Calculated properties

* hydroxylated monoclinic ZrO2(-111), with 4.5 bridging OH per nm², reaction O-H* + SiH2(NEt2)2 → O-SiH2(NEt2)* + HNEt2 (first ligand exchange), 1.33 nm² cell: r2SCAN+rVV10 Bader charge of the reacting H atom at the transition state 0.54 e, Bader charge of the reacting Si atom at the transition state 3.09 e, Bader charge of the reacting N atom at the transition state -1.40 e
* OH-terminated amorphous TiO2 (4.1 OH nm⁻²), reaction O-H* + MoO2Cl2 → O-MoO2Cl* + HCl at a full inhibitor layer of butylphosphonic acid (bound by BuPO3H2 + OH* → PC4H10O3* + H2O; 3.4 per nm²), less one molecule per cell,, 1.46 nm² periodic slab model: r2SCAN+rVV10 (remark: an unconfirmed saddle; one patch of a glass that a learned potential made; the reference layer relaxed to a lower form) Bader charge of the reacting H atom at the transition state 0.46 e, Bader charge of the reacting Mo atom at the transition state 2.56 e, Bader charge of the reacting Cl atom at the transition state -0.49 e
* OH-terminated amorphous SiO2 (4.1 OH nm⁻²), reaction O-H* + APTES → O-Si(OEt)2(C3H8N)* + EtOH (APTES = (3-aminopropyl)triethoxysilane), 1.45 nm² periodic slab model: r2SCAN+rVV10 (remark: one patch of a glass that a learned potential made; the slab has a lower form) Bader charge of the reacting H atom at the transition state 0.64 e, Bader charge of the reacting Si atom at the transition state 3.17 e
* TiN(111), with a full layer of NH in the places of the next N, reaction N-H* + MoCl5 → N-MoCl4* + HCl, 0.93 nm² cell: r2SCAN+rVV10 Bader charge of the reacting H atom at the transition state 0.34 e, Bader charge of the reacting Mo atom at the transition state 1.71 e, Bader charge of the reacting Cl atom at the transition state -0.31 e
* β-Si3N4(0001) with 6.0 NH2 and 6.0 NH per nm², reaction N-H* + SiMe3(NHSiMe3) → N-SiMe3* + SiMe3(NH2) (first ligand exchange), 1.50 nm² cell: r2SCAN+rVV10 Bader charge of the reacting H atom at the transition state 0.48 e, Bader charge of the reacting Si atom at the transition state 2.97 e
* OH-terminated amorphous HfO2 (6.7 OH nm⁻²), reaction O-H* + Hf(OtBu)4 → O-Hf(OtBu)3* + tBuOH (Hf(OtBu)4 = tetrakis(tert-butoxo)hafnium) at a full inhibitor layer of butylphosphonic acid (bound by BuPO3H2 + OH* → PC4H10O3* + H2O; 3.3 per nm²), less one molecule per cell,, 1.19 nm² periodic slab model: r2SCAN+rVV10 (remark: a surface atom is drawn up, over an unknown barrier; an unconfirmed saddle; one patch of a glass that a learned potential made) Bader charge of the reacting H atom at the transition state 0.62 e, Bader charge of the reacting Hf atom at the transition state 2.67 e
* OH-terminated amorphous Ta2O5 (4.7 OH nm⁻²), reaction O-H* + MoO2Cl2 → O-MoOCl2(OH)* at a full inhibitor layer of aniline (bound by aniline + OH* → C6H6N* + H2O; 3.9 per nm²), less one molecule per cell,, 1.27 nm² periodic slab model: r2SCAN+rVV10 (remark: an unconfirmed saddle; one patch of a glass that a learned potential made; the slab has a lower form) Bader charge of the reacting H atom at the transition state 0.62 e, Bader charge of the reacting Mo atom at the transition state 2.50 e
* amorphous InGaZnO4 with a surface OH concentration of 6.9 per nm², reaction O-H* + TiCl4 → O-TiCl3* + HCl (first ligand exchange), 1.16 nm² simulation cell: r2SCAN+rVV10 (remark: one patch of a glass that a learned potential made; other bonds change too) Bader charge of the reacting H atom at the transition state 0.43 e, Bader charge of the reacting Ti atom at the transition state 2.19 e, Bader charge of the reacting Cl atom at the transition state -0.47 e
* hydroxylated β-Ga2O3(010), with 5.8 terminal OH and 5.8 bridging OH per nm², reaction O-H* + HfCl4 → O-HfCl3* + HCl (first ligand exchange), 1.37 nm² cell: r2SCAN+rVV10 Bader charge of the reacting H atom at the transition state 0.40 e, Bader charge of the reacting Hf atom at the transition state 2.52 e, Bader charge of the reacting Cl atom at the transition state -0.43 e
* Cu2O(100) with 5.6 bridging OH/nm² (model of native copper oxide), reaction O-H* + Ti(NMe2)4 → O-Ti(NMe2)3* + HNMe2 (Ti(NMe2)4 = tetrakis(dimethylamido)titanium), 1.43 nm² periodic slab model: r2SCAN+rVV10 Bader charge of the reacting H atom at the transition state 0.56 e, Bader charge of the reacting Ti atom at the transition state 2.09 e, Bader charge of the reacting N atom at the transition state -1.22 e
* disordered RuO2 adlayer on Ru(0001) with surface OH coverage of 3.8 per nm² (model of native RuOx on Ru), reaction [C6H5N]H* + Hf(NMe2)4 → [C6H5N]Hf(NMe2)3* + HNMe2 (Hf(NMe2)4 = tetrakis(dimethylamido)hafnium) at a full inhibitor layer of aniline (bound by aniline + OH* → C6H6N* + H2O; 3.8 per nm²), less one molecule per cell,, 1.57 nm² periodic slab model: r2SCAN+rVV10 (remark: its electronic state is in doubt; one patch of a glass that a learned potential made) Bader charge of the reacting H atom at the transition state 0.46 e, Bader charge of the reacting Hf atom at the transition state 2.51 e
* otherwise H-covered GaN(000-1), reaction CH3* + H* → CH4(g) (recombinative desorption) at two neighbouring top atoms (N-CH3 and N-H), H on three top atoms in four, 1.05 nm² cell: r2SCAN+rVV10 (remark: the saddle covers only part of the step) Bader charge of the reacting H atom at the transition state 0.26 e, Bader charge of the reacting C atom at the transition state -0.12 e
* bare AlN(10-10) surface, etch step *NH2 + *NH → *N + NH3(g) (NH3 forming from NH2 and a neighbouring NH; once the site has reacted with 3 HCl), in-plane supercell area: 0.93 nm2: r2SCAN+rVV10 Bader charge of the reacting H atom at the transition state 0.42 e
* a-MoO3 surface (4.1 OH nm⁻²) representing the native oxide of molybdenum, reaction O-H* + hexyne → O-(hexyne·H)* (hexyne = 3-hexyne), 1.46 nm² periodic slab model: r2SCAN+rVV10 (remark: one patch of a glass that a learned potential made) Bader charge of the reacting H atom at the transition state 0.20 e
* pristine Ru(0001), reaction [C4H9N]H* + HfCp(NMe2)3 → [C4H9N]Hf(C5H5)(NMe2)2* + HNMe2 (HfCp(NMe2)3 = (cyclopentadienyl)tris(dimethylamido)hafnium) at a full inhibitor layer of butylamine (bound by BuNH2 → C4H10N* + ½ H2; 2.5 per nm²), 1.57 nm² periodic slab model: r2SCAN+rVV10 (remark: an unconfirmed saddle) Bader charge of the reacting H atom at the transition state 0.46 e, Bader charge of the reacting Hf atom at the transition state 2.34 e
* amorphous Si2N2O with 1.7 NH2, 3.4 OH and 3.4 NH per nm², reaction N-H* + MoCl5 → N-MoCl4* + HCl at a full inhibitor layer of (dimethylamino)trimethylsilane (bound by SiMe3(NMe2) + H* → SiC3H9* + C2H7N; 2.5 per nm²), 1.18 nm² cell: r2SCAN+rVV10 (remark: one patch of a glass that a learned potential made; the slab has a lower form) Bader charge of the reacting H atom at the transition state 0.50 e, Bader charge of the reacting Mo atom at the transition state 2.17 e, Bader charge of the reacting Cl atom at the transition state -0.50 e